Simulation summary

formula & symmetry & theory & density of states within about 0.4 eV of the Fermi level [states/eV per atom] \\
\hline
cubic LiW$_{2}$O$_{4}$ & Fd$\bar{3}$m & PBE & 0.395 \\